Calculated properties

Formula  Symmetry  Method  Result
Co1 Ru1  Pmma  r2SCAN meta-GGA  unscreened Drude plasma frequency ħω_p 5.01 eV; lowest bare plasma energy over all polarisations 4.29 eV; lowest plasmon excitation energy 10.36 eV; localized surface plasmon resonance quality factor −ε_1/ε_2 at 633 nm 0.25; total solar absorptance of an opaque surface 27 %; visible light transmittance of a 10 nm film 8 %
Ba1 Ca1 Ni1 Sr2  P4/mmm  r2SCAN meta-GGA  unscreened Drude plasma frequency ħω_p 2.52 eV; lowest plasmon excitation energy 4.83 eV; width Δ(ħω) of the transparency band above the plasmon 0.00 eV; localized surface plasmon resonance quality factor −ε_1/ε_2 at 633 nm 0.36; total solar absorptance of an opaque surface 45 %; visible light transmittance of a 10 nm film 43 %
Au1 In2 Mg1  Cmcm  r2SCAN meta-GGA  unscreened Drude plasma frequency ħω_p 5.85 eV; lowest bare plasma energy over all polarisations 4.94 eV; lowest plasmon excitation energy 11.07 eV; localized surface plasmon resonance quality factor −ε_1/ε_2 at 633 nm 0.45; total solar absorptance of an opaque surface 28 %; visible light transmittance of a 10 nm film 12 %
Co1 P2 W1  P63/mmc  r2SCAN meta-GGA  unscreened Drude plasma frequency ħω_p 4.44 eV; lowest bare plasma energy over all polarisations 4.03 eV; lowest plasmon excitation energy 23.37 eV; interband transition threshold 0.70 eV; total solar absorptance of an opaque surface 50 %; visible light transmittance of a 10 nm film 27 %
Pt3 Zn4  R-3m  r2SCAN meta-GGA  unscreened Drude plasma frequency ħω_p 6.35 eV; lowest bare plasma energy over all polarisations 5.81 eV; lowest plasmon excitation energy 13.41 eV; localized surface plasmon resonance quality factor −ε_1/ε_2 at 633 nm 0.55; total solar absorptance of an opaque surface 30 %; visible light transmittance of a 10 nm film 30 %
Co1 Cr1 Rh2  Pmmm  r2SCAN meta-GGA  unscreened Drude plasma frequency ħω_p 4.64 eV; lowest bare plasma energy over all polarisations 4.46 eV; lowest plasmon excitation energy 9.93 eV; localized surface plasmon resonance quality factor −ε_1/ε_2 at 633 nm 0.38; total solar absorptance of an opaque surface 30 %; visible light transmittance of a 10 nm film 15 %
Pd1 Te6 Ti3  R-3  r2SCAN meta-GGA  unscreened Drude plasma frequency ħω_p 2.41 eV; lowest bare plasma energy over all polarisations 2.31 eV; lowest plasmon excitation energy 17.63 eV; total solar absorptance of an opaque surface 53 %; visible light transmittance of a 10 nm film 34 %; hyperbolic spectral bandwidth Δ(ħω) 0.00 eV
Co1 Si2 Zr1  Immm  r2SCAN meta-GGA  unscreened Drude plasma frequency ħω_p 2.90 eV; lowest bare plasma energy over all polarisations 2.64 eV; lowest plasmon excitation energy 19.41 eV; total solar absorptance of an opaque surface 50 %; visible light transmittance of a 10 nm film 22 %; hyperbolic spectral bandwidth Δ(ħω) 0.00 eV
La2 Ni2 Sr1  P4/mbm  r2SCAN meta-GGA  unscreened Drude plasma frequency ħω_p 2.70 eV; lowest bare plasma energy over all polarisations 2.61 eV; lowest plasmon excitation energy 10.19 eV; localized surface plasmon resonance quality factor −ε_1/ε_2 at 633 nm 0.18; total solar absorptance of an opaque surface 41 %; visible light transmittance of a 10 nm film 25 %
Rh5IrZn6  Cmmm  r2SCAN meta-GGA  unscreened Drude plasma frequency ħω_p 6.97 eV; lowest bare plasma energy over all polarisations 6.88 eV; lowest plasmon excitation energy 19.35 eV; localized surface plasmon resonance quality factor −ε_1/ε_2 at 633 nm 0.13; total solar absorptance of an opaque surface 34 %; visible light transmittance of a 10 nm film 34 %
C4 Hf8 N1  R-3m  r2SCAN meta-GGA  unscreened Drude plasma frequency ħω_p 2.76 eV; lowest bare plasma energy over all polarisations 1.83 eV; lowest plasmon excitation energy 17.91 eV; total solar absorptance of an opaque surface 49 %; visible light transmittance of a 10 nm film 31 %; hyperbolic spectral bandwidth Δ(ħω) 0.00 eV
Co1 Hf1 Ir1 Mg1  F-43m  r2SCAN meta-GGA  unscreened Drude plasma frequency ħω_p 3.75 eV; lowest plasmon excitation energy 14.92 eV; total solar absorptance of an opaque surface 48 %; visible light transmittance of a 10 nm film 24 %; average interband dielectric loss factor ε″ over the 800–2500 nm band 27